Calculated properties

formula	symmetry	theory	result
Hf2FeCo2IrAl2	P-4m2	DFT-r2SCAN	C11 302 GPa; C12 85.2 GPa; C13 125 GPa; C33 274 GPa; C44 113 GPa; C66 82.4 GPa
Pt₅ZrMg₂	I4/mmm	DFT-r2SCAN	principal component of the electric field gradient at the magnesium site -0.54 ×10²¹ V/m²; η_Q(Mg) 0.00; Mg quadrupolar coupling magnitude 2.59 MHz; maximum magnesium nuclear quadrupole resonance (NQR) frequency 0.778 MHz; principal component of the electric field gradient at the zirconium site -3.65 ×10²¹ V/m²; η_Q(Zr) 0.00